Calculated properties

rock-salt MgSe (Fm-3m) by hybrid DFT (HSE06) => theoretical band gap 2.67 eV [experimental value: MgSe (zincblende, F-43m): band gap 4.0 eV]
Al2O3: the α-Al2O3(0001) surface with 1 F, 1 O and 1 H added, structure ccbefe by PBEsol => energy from the start -0.76 eV